{"formula": "rutile (TiO₂)", "case": "zinc dopant on a titanium site, charge 0", "xc": "r2SCAN", "Bader charge of one O atom 3.5 Å from the defect center [e]": -1.18, "2-atom average of the Ti net atomic charge (Bader) at 3.5 Å from the defect center [e]": 2.34, "Bader charge of one Ti atom 3.6 Å from the defect center [e]": 2.33, "Bader charge of one O atom 3.6 Å from the defect center [e]": -1.17, "Bader charge of one Ti atom 3.9 Å from the defect center [e]": 2.29, "Bader charge of one O atom 4.3 Å from the defect center [e]": -0.69}
{"formula": "α-Al₂O₃", "case": "complex of a hydrogen interstitial defect and a missing aluminum atom, charge -2, atom: O with 1 H at 0.99 Å and 3 Al at 1.87 to 1.99 Å, 1.0 Å from the defect", "xc": "r2SCAN", "QTAIM atomic charge of O in the ground state [e]": -1.57, "O Bader charge variation ΔQ with respect to the perfect lattice [e]": 0.10}
{"formula": "NH₂/H-terminated Si(100)-(2×1) (one of each per dimer, all NH₂ on the same side of the dimer row)", "case": "O atom (in C5H8O2; bonded to C, and to Si of the surface; accepting an H bond from O) of reacted acetylacetone (enol) (inserted into a surface Si-Si bond), coverage 0.85 per nm²", "xc": "r2SCAN on r2SCAN+rVV10 geometries", "remark": "other products may be lower", "Q_Bader of O (ground state) [e]": -1.41, "q_Bader(O) with the core hole (hole charge included) [e]": -0.84, "increase in the adsorbate's Bader electron population with the core hole (an overestimate of the charge transfer)": 0.29}
{"formula": "(-111)-oriented monoclinic HfO₂ after surface hydroxylation (2.3 × 10¹⁴ terminal and 2.3 × 10¹⁴ bridging OH groups/cm²)", "case": "surface O atom (bonded to H and Hf, and to Al of the adsorbate; donating an H bond to O; level with the adsorbate-free surface's top heavy atom) beside intact adsorbed AlMe2Cl, coverage 0.76 per nm²", "xc": "r2SCAN on r2SCAN+rVV10 geometries", "Q_Bader of O (ground state) [e]": -1.48, "q_Bader(O) with the core hole (hole charge included) [e]": -1.06}
{"formula": "baddeleyite (ZrO₂)", "case": "complex of a hydrogen interstitial defect and an aluminum dopant on a zirconium site, charge -2, atom: O with 1 Al at 1.87 Å and 3 Zr at 2.19 to 2.31 Å, 1.9 Å from the defect", "xc": "r2SCAN", "QTAIM atomic charge of O in the ground state [e]": -1.43, "O Bader charge variation ΔQ with respect to the perfect lattice [e]": -0.07}
{"formula": "MgO", "sg": "Fm-3m", "case": "C on O's site, charge -2, atom: O with 6 Mg at 2.02 to 2.19 Å, 3.1 Å from the defect", "xc": "r2SCAN", "QTAIM atomic charge of O in the ground state [e]": -1.68, "O Bader charge variation ΔQ with respect to the perfect lattice [e]": -0.01}
{"formula": "amorphous InGaZnO4 with 6.9 OH per nm²", "case": "surface O atom (bonded to H and Ga, and to Ga of the adsorbate; 0.3 Å below the adsorbate-free surface's top heavy atom) beside the adsorbed product of the step O-H* + O-GaMe2* → (O)2GaMe* + CH4 (earlier: GaMe3 binds at O-H and loses Me as CH4), coverage 0.86 per nm²", "xc": "r2SCAN on r2SCAN+rVV10 geometries", "remark": "one small patch, and a learned potential made the glass; the surface is metastable, as it has a lower form; the product may have lower forms", "Q_Bader of O (ground state) [e]": -1.29, "q_Bader(O) with the core hole (hole charge included) [e]": -0.81}
{"formula": "α-cristobalite SiO2(101) with 4.9 single silanols per nm²", "case": "O atom (in HMgO; bonded to H and Mg; accepting an H bond from O) of the adsorbed product of the step O-Mg(C5H5)* + H2O → O-Mg(OH)* + CpH (earlier: MgCp2 binds at O-H and loses Cp as CpH), coverage 0.61 per nm²", "xc": "r2SCAN on r2SCAN+rVV10 geometries", "remark": "the product may have lower forms", "Q_Bader of O (ground state) [e]": -1.46, "q_Bader(O) with the core hole (hole charge included) [e]": -0.81, "increase in the adsorbate's Bader electron population with the core hole (an overestimate of the charge transfer)": 0.14}
{"formula": "wurtzite ZnO", "sg": "P63mc", "case": "Si on Zn's site, charge +2, atom: O with 1 Si at 1.66 Å and 3 Zn at 2.14 to 2.15 Å, 1.7 Å from the defect", "xc": "r2SCAN", "QTAIM atomic charge of O in the ground state [e]": -1.49, "O Bader charge variation ΔQ with respect to the perfect lattice [e]": -0.22}
{"formula": "beta-Ga2O3", "sg": "C2/m", "case": "N on O's site next to a vacancy of O, charge -1, on the O site with 3 Ga at 1.84 to 1.94 Å and the O site with 4 Ga at 1.87 to 2.07 Å, atom: O with 4 Ga at 1.85 to 2.14 Å, 2.7 Å from the defect", "xc": "r2SCAN", "QTAIM atomic charge of O in the ground state [e]": -1.31, "O Bader charge variation ΔQ with respect to the perfect lattice [e]": 0.00}
{"formula": "hafnon (HfSiO₄)", "case": "complex of a hydrogen interstitial defect and a fluorine dopant on an oxygen site, charge 0, atom: O with 1 Si at 1.65 Å and 2 Hf at 2.09 to 2.15 Å, 2.2 Å from the defect", "xc": "r2SCAN", "QTAIM atomic charge of O in the ground state [e]": -1.45, "O Bader charge variation ΔQ with respect to the perfect lattice [e]": 0.03}
{"formula": "HfZrO4", "sg": "Pc", "case": "interstitial N, polar orthorhombic phase, Hf and Zr in alternate (001) planes, charge -1, on the O site with 2 Zr at 2.04 to 2.16 Å and 1 Hf at 2.13 Å", "xc": "r2SCAN", "Bader charge of one O atom 2.8 Å from the defect center [e]": -1.32, "Bader charge of one O atom 2.9 Å from the defect center [e]": -1.31, "2-atom average of the O net atomic charge (Bader) at 3.0 Å from the defect center [e]": -1.33, "Bader charge of one Hf atom 3.0 Å from the defect center [e]": 2.66, "3-atom average of the O net atomic charge (Bader) at 3.2 Å from the defect center [e]": -1.32, "Bader charge of one O atom 4.2 Å from the defect center [e]": -1.35}